Simulation summary

Lu4CS3 (I4/mmm) by r²SCAN → D_calc 9.103 g/cm3, mean distance to the closest neighbouring atom 2.530 Å, unit cell dimension a 5.274 Å, unit-cell parameter c 10.60 Å, average first-shell bond length around the Lu site 2.599 Å
ordered TiWGe0.5Si0.5 (P4mm) by GGA-PBEsol → E_f -0.40 eV/atom
Ba2SeH2 (I4/mmm) by r²SCAN → average electron effective mass 0.50 m_0
CsBeAs (P4/nmm) by r²SCAN → hole effective mass (harmonic mean over directions) 0.287 m_0, relative total energy (C2/m phase taken as zero) 165.4 meV atom⁻¹
ordered In0.25Ga0.75As0.5Sb0.5 (Amm2) by r²SCAN+D4 → cell volume per atom 26.9 Å3/atom
Pb7SnS8 (Fm-3m) by HSE → cell volume per atom 26.3 Å3/atom
CoCuCrS4 (P222) by rVV10 → alloy formation enthalpy from the P-42m parent compounds Cu2CrS4 and Co2CrS4 6.681 meV atom⁻¹, Poisson's ratio νH in the Hill approximation 0.299
Hf2SnSe6 (P-3m1) by PBE0 → theoretical minimum direct energy gap 2.450 eV
ordered Ga0.2Al0.8N (I4/m) by GGA-PBEsol → θD^el 1052 K
SrRh2As2 (P3_221) by r²SCAN (remark: without LO-TO splitting) → top zone-centre optical mode 314 1/cm
NbCoSi (F-43m), under uniaxial strain of +1.5% in the [111] direction by BEEF-vdW → strain energy per atom 2.527 meV atom⁻¹, longitudinal stress in uniaxial tension (+) or compression (−) 3.892 GPa
RbClF2 (R-3m) by PET-MAD-S 1.6 (machine-learned potential) → wavenumber of the lowest-lying optical phonon at the Brillouin zone centre (negative if imaginary) 63.75 1/cm